Computed values

r2SCAN+rVV10 predicts that ScZr3C3 (scandium zirconium carbide) (P2/m) has a G of 121 GPa and an E-modulus of 290 GPa.

DFT-r2SCAN predicts that Mg3ZnS4 (magnesium zinc sulfide) (P-43m) has a G of 24 GPa and an E-modulus of 63 GPa.

DFT-r2SCAN predicts that CrTiO5 (Cc) has a G of 34 GPa and an E-modulus of 80 GPa.

DFT-r2SCAN gives the Pt-Cu-Ga compound Pt3Cu2Ga2 (Ibam) a G of 49 GPa and an E-modulus of 134 GPa.